{"formula": "pristine RuAl(110)", "case": "surface Ru atom (bonded to 6 Al and 4 Ru, and to I of the adsorbate; 0.1 Å above the adsorbate-free surface's top heavy atom; one of 5 alike) beside reacted SiI4 (split into ISi (on Ru) and 3 × I (on Ru)), areal coverage of 1.00 per square nanometer", "xc": "RPBE ΔSCF on r2SCAN+rVV10 geometries", "remark": "its lab check passed, but had no case like this; its calibration, in a metal, may not carry over; other products may be lower", "Ru 3d5/2 core-level binding energy relative to EF (calibrated against one experimental peak) [eV]": 278.78}
{"formula": "Ru(0001) (clean surface)", "case": "surface Ru atom (bonded to 9 Ru, and to S of the adsorbate; 0.2 Å above the adsorbate-free surface's top heavy atom) beside reacted SF6 (split into F3S (on Ru) and 3 × F (on Ru)), areal coverage of 0.99 per square nanometer", "xc": "r2SCAN ΔSCF on r2SCAN+rVV10 geometries", "remark": "its lab check passed, but had no case like this; other products may be lower", "Ru 3d5/2 core-level binding energy relative to EF (calibrated against one experimental peak) [eV]": 280.04, "EB(Ru 3d5/2) − EB(substrate Ru 3d5/2) [eV]": 0.04, "initial-state contribution to the Ru 3d5/2 core-level shift relative to the substrate peak [eV]": -0.20, "Ru 3d5/2 final-state shift vs. the substrate line [eV]": 0.24}